First-principles data

Al7CuY2 (space group P4mm, No. 99), neutral vacancy on the aluminum sublattice (VAl) (site 2 of 5), 30-atom supercell, elemental reference states
functional: PET-OMat-S (machine-learned potential)
E_f: 0.58 eV

Sr2Ba2O3 (space group Cmm2, No. 35)
functional: GW (G0W0 from HSE06)
calculated E_g: 0.85 eV

ZnCu2Au(110) surface (space group Pmmm, No. 47), 13.1 Å slab
functional: HSE
calculated E_g: 0.00 eV

Al4CaSrO8 (space group Imm2, No. 44), fluorine substituting for oxygen (FO) (site 1 of 3), sublattice concentration 1/24
functional: HSE
remark: doubtful: it includes the strain energy of another functional's geometry
substitutional energy: 2.70 eV